Simulation summary

crystal & space group & theory & average volume per atom [Å3/atom] \\
\hline
Sr3RuC4 & C2/m & DFT (r2SCAN) & 18.6 \\